Calculated properties

formula  system  theory  remark  P⊥(mid-film)/P⊥(bulk) [%]
wurtzite-phase Ga0.67Sc0.33N (0001) layer between two grounded C-terminated TaC (111) contacts  8 cation layers thick, ordered alloy with minority cations in zigzag chains, rock-salt TaC strained to match the film, abrupt interfaces, single domain  r2SCAN+rVV10  not checked against measurements  101